DFT results

[PBEsol] tetragonal Ni9Al3C (nickel aluminum carbide) [P4/mmm], pressure: 9 GPa: electronic DOS in a window of about ±0.4 eV centered on the Fermi energy = 0.597 states/eV per atom
[PBEsol] orthorhombic Ta3CN2 [Imm2], [001], [100] shear strain component = +3.38%: electronic DOS in a window of about ±0.4 eV centered on the Fermi energy = 0.228 states/eV per atom, elastic strain energy = 7.249 meV atom⁻¹, σ_shear = 6.032 GPa
[PBEsol] CaRuO3 [Pnma], +1.6% uniaxial strain along [100], other dimensions held: electronic DOS in a window of about ±0.4 eV centered on the Fermi energy = 0.621 states/eV per atom, spin polarization near the Fermi level = -19.61 %, largest local spin magnetic moment μ_spin = 0.793 Bohr magnetons, elastic strain energy = 2.418 meV atom⁻¹, uniaxial tensile stress (negative in compression) = 4.388 GPa
[GFN1-xTB (tight binding)] monoclinic Ge2Si5C5 [Cm], [010], [100] shear strain component = +3.38%: electronic DOS in a window of about ±0.4 eV centered on the Fermi energy = 0.169 states/eV per atom